Computed values

When RbErZnSe3 (space group Cmcm) is calculated with r2SCAN+rVV10, the bulk modulus is 31 GPa.